| formula | system | method | remark | result |
|---|---|---|---|---|
| bare Ta(110) | surface Ta atom (bonded to H and 10 Ta; level with the adsorbate-free surface's top heavy atom; one of 4 alike) beside the adsorbed product of the step SiH3* → SiH2* + H* (earlier: SiH4 dissociates at its bond to H), coverage 0.81 per nm² | PBEsol ΔSCF on r2SCAN+rVV10 geometries | its lab check passed, but had no case like this; the product may have lower forms | core-level Ta 4f7/2 binding energy (from the Fermi level, calibrated to one measured line) 21.90 eV; core-level Ta 4f7/2 binding-energy shift (relative to the substrate's own line) 0.33 eV |
| bare monoclinic ZrO2(-111) | Ta atom (in C12H29N3Ta; bonded to 3 N, and to O of the surface) of reacted Ta(NtBu)(NEt2)3 (split into C12H29N3Ta (on O and Zr) and C4H10N (on Zr)), coverage 0.56 per nm² | PBEsol ΔSCF on r2SCAN+rVV10 geometries | its lab check passed, but had no case like this; its calibration, in a metal, may not carry over; other products may be lower; less sure for a transition metal in a compound | core-level Ta 4f7/2 binding energy (from the vacuum level of the adsorbate-free surface, calibrated to one measured line) 29.56 eV |